Simulation summary

1. Mg3Cs2Te4 (Ibam, no. 72): hybrid DFT (HSE06) HSE06 lattice thermal conductivity in the a direction at 300 K from the phonon BTE 0.63 W m-1 K-1, κL along b at 300 K (BTE, HSE06) 0.55 W m-1 K-1, κL along c at 300 K (HSE06, phonon BTE) 0.33 W m-1 K-1, phonon mean free path at 50% cumulative lattice thermal conductivity at 300 K (BTE, HSE06) 5.7 nm, Tr(κL)/3 of the isotope-pure crystal at 300 K from the phonon Boltzmann equation with HSE06 0.51 W m-1 K-1, Γ_4ph/Γ_total of heat-carrying modes (300 K, BTE, HSE06) 19.2 %